Simulation summary

crystal  space group  system  functional  remark  formation energy per atom [eV per atom]
BiSb3Te6  C2/m  C2/m ordering, 47% unlike pairs  DFT (r2SCAN)  doubtful: it includes the strain energy of another functional's geometry  0.02
CaLaPTe  R3m  -  DFT (PBEsol)  -  -1.56